Computed values

## SiH3SiH2SiH2 surface species on the silicon termination of C54-TiSi2(111) with N(CH3)2 preadsorbed at an areal density of 3.7 nm⁻², slab area 1.36 × 10⁻¹⁴ cm² per cell
rev-vdW-DF2 results
remark: the layer rearranges into a higher form than its reference, and a lower one may exist; an adsorbed state may be short-lived
shortest bond from adsorbate Si to surface Ti: 2.69 Å
shortest bond from adsorbate Si to surface Si: 2.75 Å
longest Si-H bond length within the adsorbate: 1.52 Å
longest Si-Si bond length within the adsorbate: 2.38 Å